| compound | theory | ΔE_c (GaAs₀.₁₈₇₅P₀.₈₁₂₅ relative to In₀.₁₂₅Ga₀.₈₇₅P) [eV] | ΔE_v (In₀.₁₂₅Ga₀.₈₇₅P relative to GaAs₀.₁₈₇₅P₀.₈₁₂₅) [eV] | theoretical bandgap of In₀.₁₂₅Ga₀.₈₇₅P [eV] | theoretical bandgap of GaAs₀.₁₈₇₅P₀.₈₁₂₅ [eV] |
|---|---|---|---|---|---|
| interface of InₓGa₁₋ₓP (x = 0.125) with GaAs₁₋ₓPₓ (x = 0.8125), strained to GaP (001) | HSE06+SOC | 0.0235 | -0.0874 | 2.11 | 2.04 |